Simulation summary

Crystal & Symmetry & Case & Theory & Remark & Mean electron mass [m_e] \\
\hline
smithsonite (ZnCO₃) & R3̄c & - & r2SCAN+rVV10 & - & 0.65 \\
ordered Mg₀.₇₅Zn₀.₂₅O & P3m1 & - & PBEsol & - & 0.31 \\
Ba1 Ca1 O6 Sn2 & P4/mmm & same cell size and shape as CaBaTi₂O₆ & PBE & - & 0.25 \\
Pb1 Sc2 Te4 & R3̄m & - & rVV10 & doubtful & 1.66 \\
Hf1 Se6 Sn1 Zr1 & P3m1 & - & PBE+D3(BJ) & doubtful: the gap is so narrow that the bands may be inverted & 0.41 \\
Cl6 K3 Sc1 & Fm3̄m & - & r²SCAN & doubtful & 2.55 \\
As2 Mg1 O6 & P4₂/mnm & - & SCAN & - & 0.29 \\
Al1 B3 N3 P1 & Imm2 & 1.5 GPa & rev-vdW-DF2 & - & 0.55 \\